Compound, Symmetry, System, Method, Remark, Result
BaSrPt4, F-43m, -, PBE, -, theoretical bandgap energy 0.00 eV
WMoC2, P-6m2, -, r2SCAN, -, E_form -0.16 eV/atom
(001) Ge2 H3 La2 Ti2 surface, I4/mmm, -, r2SCAN+rVV10, -, surface formation energy 1.31 J/m2
Ba1 Cu4 O4 Sr1, I4̄m2, -, r2SCAN, -, net magnetic moment μ 0.00 Bohr magnetons per atom
Ba5Nb4O15, P-3m1, -, r2SCAN, -, theoretical density 6.24 g/cc; E_compound − E_competing phases -42 meV/atom; atomisation energy per atom 6.48 eV/atom
YZrNi2, Pmmn, -, r2SCAN, -, E_form -0.39 eV/atom
threefold vacancy beside Sn in ZrO2 at Δμ(O) = −3.9 eV, -, -, "VASP (PBEsol, Makov-Payne)", -, first-electron optical trap depth 2.61 eV; U_eff -0.587 eV; E_B 0.368 eV
"silicon–germanium with 5% germanium content, grown at 700 °C and doped with indium to 10^16.1 atoms/cm³", -, -, VASP (PBEsol), an upper limit, decimal logarithm of the compensation charge density in cm⁻³ 12
O8 Te2 Th5, I4/mmm, -, PBEsol, -, theoretical density 9.92 g/cc
Li3Ca3LaN4, Pm, -, r2SCAN, -, volume per atom 15.9 A^3/atom
(110) Pt1 Ra1 Si1 surface, P2₁3, -, r2SCAN, -, work function 2.00 eV
(100) Hf1 Zr2 surface, Cm, -, r2SCAN, -, surface formation energy 1.93 J/m2
Cs2AgBiCl6 double perovskite, Fm-3m, (110) surface, vdW-DF3-opt2, -, surface formation energy 0.27 J/m2
Bi1 P2 S6 Tl1, P2₁, -, HSE06+D3, -, E_form -0.42 eV/atom
Ca1 F8 Nd8 S9, Amm2, -, r2SCAN, -, E_form -3.25 eV/atom
"SnS, doped with 10^20.2 cm⁻³ Na, grown at 700 °C with anion share 1", -, -, our DFT code (r2SCAN), -, log₁₀(p/cm⁻³) 20.48; decimal logarithm of the compensation charge density in cm⁻³ 15.89